Computed values

Ge4SeS3 (Cm) by hybrid DFT (HSE06) -> computed band gap 0.95 eV
Bi2BaO4 (R-3m), 2D sheet, 3 monolayers by PBEsol+D3(BJ) -> computed band gap 2.46 eV
Cs2AgRhF6 (Fm-3m) by DFT (r2SCAN) -> computed band gap 1.94 eV
Ba3Ca4 (I4/mmm), (101) surface, 9.2 Å film by DFT (r2SCAN) -> computed band gap 0.00 eV
W3UN8 (Pm-3m) by HISS -> computed band gap 0.00 eV
Cs2HOCl (P2_1/m), (010) facet, 9.3 Å thick layer by hybrid DFT (HSE06) -> computed band gap 4.59 eV
Ni2PdCo (P3m1), (11-20) facet, 3.9 Å thick layer by hybrid DFT (HSE06) -> computed band gap 0.00 eV
hafnium monosulfide (HfS) (I4_1md) by HISS -> computed band gap 0.42 eV